| formula | space group | theory | N(E_F) [per eV per atom] |
|---|---|---|---|
| intermetallic BaSr₁₀Ca₆ | P3̄1m | r2SCAN | 0.87 |
| Sc₆NiSe₂ (scandium nickel selenide) | P6̄2m | r2SCAN | 1.02 |
| Br3 Cu4 S1 | Pmn2₁ | r2SCAN | 0.66 |
| intermetallic Pd₆Pt₃Cu | P2₁/m | r2SCAN | 1.40 |
| intermetallic ZrNb₂Ga₄ | I4/mmm | r2SCAN | 0.21 |
| Zr₂C (zirconium carbide) | P4₂/mnm | r2SCAN | 0.65 |
| LaRh₂SnGe (lanthanum rhodium tin germanide) | P4/nmm | r2SCAN | 0.58 |
| WMoFeB₂ (tungsten molybdenum iron boride) | Imm2 | r2SCAN | 0.39 |